First-principles data

Calculations on tetragonal Sr2FeO3F in P4/nmm with r2SCAN+U shifted to the HSE06 gap yield a refractive index at 589 nm (across c) of 1.97 and a refractive index at 589 nm (along c) of 1.88.
Calculations on monoclinic Ca5Au2 in C2/c with r2SCAN meta-GGA (remark: metallic, and in good metals electrons carry most of the heat) yield an electronic thermal conductivity by Wiedemann Franz at 300 K of 20 W/(m K), a bulk over shear modulus of 2.62, a longitudinal sound speed of 3.26 km/s, a transverse sound speed of 1.64 km/s, a mean sound speed of 1.84 km/s, a Debye temperature of 173 K and a minimum lattice thermal conductivity of 0.36 W/(m K).
Calculations on orthorhombic LaZnZr2N4 in Cmcm with r2SCAN meta-GGA yield a wavelength (dip in reflectance) of 540 nm and a reflectance (dip in reflectance) of 18 %.
Calculations on orthorhombic LaScTe3 in Pnma with r2SCAN+rVV10 yield a nearest neighbours (Sc–Te) of 2.87 Å and a nearest neighbours (La–Te) of 3.18 Å.